Simulation summary

We ran r2SCAN on the point defect v_Mo^{0} (site 3 of 4) in monoclinic Zr4Mo4CN7 [Pm, #6] (32 atoms per supercell) and found that its mean outward displacement of first-shell atoms from the defect site is 0.129 Å and its maximum host-atom displacement Δr_max is 0.614 Å.
When monoclinic Ba4Sn3TeS12 [Pm, #6] is calculated with PET-OMat-S (machine-learned potential), the V/N is 27.2 A^3/atom.
We ran N12 on a neutral Ga vacancy (site 2 of 4) in Ga6AsSb5 [R3] (24-atom cell) and found that its computed electronic gap between occupied and empty levels is 0.000 eV.
We ran r2SCAN on D019 Ti3In and found that its cell length a is 5.899 Å and its lattice parameter c is 4.773 Å. Experimentally, it has a = 5.89 Å (D0_19 (Ni3Sn type), 298 K, X-ray diffraction).
When the point defect Pt_Rh in orthorhombic NbRhSi [Pnma, #62] (substitution level 1/8) is calculated with PBEsol, the substitutional energy is 0.03 eV.
When the point defect Ti_Mo^{0} in tetragonal Ti2MoSi2 [P4/mbm, #127] (40-atom supercell, referenced to the pure elements) is calculated with PBEsol, the formation enthalpy is -0.40 eV.
When orthorhombic Co2RuNiCu3 [Amm2, #38] is calculated with r2SCAN (remark: doubtful), the ΔE_mix vs. I4mm Co3NiCu3 and I4mm Ru3NiCu3 is 19.82 meV atom⁻¹.
We ran r2SCAN on the (100) surface of SrIrPdGa2 [P4/nmm] (8.7 Å film) and found that its mean nearest-neighbour distance is 2.603 Å, its slab thickness between the outermost nuclei is 6.804 Å and its shortest interatomic distance d_min is 2.436 Å.
When the point defect v_Cu^{0} in rhombohedral Cu2Cr3SbS8 [R-3m, #166] (28 atoms per supercell) is calculated with PBEsol+DMFT, the largest lasting magnetic moment of any d shell in the paramagnetic regime is 3.069 μB and the largest instantaneous d-shell magnetic moment is 3.305 μB.
When a (11-20)-oriented surface of rhombohedral Cu3Al4 [R3m, #160] (5.5-Å-thick slab) is calculated with r2SCAN (remark: doubtful: the cells may differ in a second way, such as a distortion that only some of them made, so their differences needn't come from the stated change), the surface formation energy is 1.15 J/m2.
We ran PBEsol on a neutral Rh vacancy (5-fold site) in SrRh6Ge3Si [P-6m2] (33-atom cell, from the pure elements) and found that its formation enthalpy is 2.13 eV.
When the point defect Si_Al (site 2 of 3) in rhombohedral In2Ga2Al3N7 [R3m, #160] (16.7% Si doping) is calculated with r2SCAN+D3(BJ) (remark: doubtful), the cell spin magnetic moment is 0.388 μB and the maximum atom-resolved spin moment is 0.049 μB.